First-principles data

compound  symmetry  case  method  remark  result
Ga3Al3N4P2  P3m1  -  DFT-PBEsol  -  density of states within about 0.4 eV of the Fermi level 0.074 states/eV per atom
Zn₃Se₂S  No. 6  -  DFT-PBEsol  -  hole mass (harmonic mean over directions) 0.299 m_e
LiNbO3-type ZnGeO₃  No. 161  -  DFT-PBEsol  -  hole mass (harmonic mean over directions) 2.504 m_e
Nb₂W₃Mo₄  No. 164  -  MACE-MPA-0 (machine-learned potential)  -  energy of formation -0.1 eV per atom
HgMg4Te5  R3m  -  PET-MAD-S 1.6 (machine-learned potential)  -  shear modulus (Hill average) 11.56 GPa; Young's modulus (Hill average) 31.31 GPa; Poisson's ratio (Hill average) 0.354; longitudinal speed of sound in a polycrystal 3.354 km/s; transverse speed of sound in a polycrystal 1.593 km/s; elastic Debye temperature 164.5 K
Ba₂SnAl  No. 160  -  DFT-PBEsol  doubtful  density of states within about 0.2 eV of the Fermi level 0.812 states/eV per atom; mean Fermi velocity 3.141 10⁵ m/s
Mn₃Cu₂IrSi₆  No. 12  -  DFT-PBEsol  -  elastic Debye temperature 423.1 K
Nb₃Ag  No. 223  -  PET-OMat-S (machine-learned potential)  -  shear modulus (Hill average) 30.96 GPa; Young's modulus (Hill average) 86.99 GPa; elastic constant C11 264.0 GPa; elastic constant C12 96.28 GPa; elastic constant C44 13.48 GPa; Poisson's ratio (Hill average) 0.405
TaWCo₆  No. 25  +2% biaxial strain in the (001) plane  MS-PBEl  -  net moment 0.4 μB per atom
C₁₈H₁₄O₂Se₂  No. 2  -  r2SCAN+D3(BJ)  doubtful  mean electron mass 1.18 electron masses
InGaAl₂Sb₄  No. 16  -  DFT-PBEsol  -  lowest optical phonon at the zone centre (negative if imaginary) 12.42 cm⁻¹
CaCdTi₄O₈  No. 38  -  DFT-PBEsol  -  volume 10 Å³ per atom